At the rev-vdW-DF2 level, SiF2(CH3)2(a) → SiF2CH3(a) + CH3(a) on the platinum (111) surface shows a transition-state Si–C bond length for the bond being broken of 2.03 Å, an imaginary frequency of the transition state (magnitude, rigid slab) of 160 cm-1, a Bader charge on the adsorbate in the transition state (net) of 0.17 e and a change in forward activation energy on including zero-point energy of -0.04 eV.